(100) tetragonal Mg2AgGaS4 surface (space group I-42m), 11.4 Å thin film; DFT-LDA (remark: doubtful: it includes the strain energy of another functional's geometry); surface energy: 1.0 J/m2
trigonal Nb2Sn2S7Se (space group P3m1), neutral sulfur antisite on the tin site (S_Sn) (site 2 of 2), 36 atoms/cell; rVV10; density of states within about 0.4 eV of the Fermi level: 0.380 states/eV per atom
(001) monoclinic AgPbAsS3 surface (space group P2_1/c), 7.2 Å thin film; GGA-PBEsol; ionization potential: 5.1 eV
monoclinic YLuGe2O7 (space group C2), neutral vacancy on the germanium sublattice (V_Ge), relative to the pure elements, supercell of 33 atoms; MACE-MPA-0 (machine-learned potential); formation energy: 11.6 eV